The (110) surface plane of C₂H₄O₂SeS (Pc) was studied in r2SCAN+rVV10, where its γ_surf equals 0.2 J/m^2.

Within r2SCAN, the (110) surface plane of Cu₃AsTe₄ (I4̄2m) is found to have a γ_surf of 0.3 J/m^2.

The (111̄) surface plane of SrMg₈Zn₁₅S₂₄ (P1) was studied in r2SCAN, where its γ_surf equals 0.5 J/m^2.

The (100) surface plane of HgCd₂ (I4/mmm) was studied in r2SCAN+rVV10, where its γ_surf equals 0.7 J/m^2.

Within r2SCAN+rVV10, the (110) surface plane of Ca₂AgInTe₄ (I4̄2m) is found to have a γ_surf of 0.4 J/m^2.

The (202̄1) surface plane of IrB (iridium monoboride) (P6̄m2) was studied in PBEsol, where its γ_surf equals 2.3 J/m^2.

The (100) surface plane of Ti₆Ga₂N (P4/mmm) was studied in r2SCAN, where its γ_surf equals 1.8 J/m^2.

The (001) surface plane of Co₃B (tricobalt boride) (Pnma) was studied in r2SCAN, where its γ_surf equals 2.6 J/m^2.